First-principles data

Ba4ZrO6 (R-3c) by RPBE (remark: doubtful: it includes the strain energy of another functional's geometry) → ΔHf -2.60 eV/atom